Calculated properties

Fe4Sn3 (I4/mmm) / PBEsol / frequency of the lowest Γ-point optical mode (negative values denote imaginary frequencies): 35.08 cm⁻¹
NbV4W (F-43m) / PBEsol / frequency of the lowest Γ-point optical mode (negative values denote imaginary frequencies): 163.8 cm⁻¹
CsLaS2 (R-3m), keeping the CsErS2 lattice / PBEsol / frequency of the lowest Γ-point optical mode (negative values denote imaginary frequencies): 70.89 cm⁻¹
ZrSn3S3Se5 (P3m1), keeping the TiSn3S3Se5 lattice / r2SCAN+rVV10 / frequency of the lowest Γ-point optical mode (negative values denote imaginary frequencies): 16.95 cm⁻¹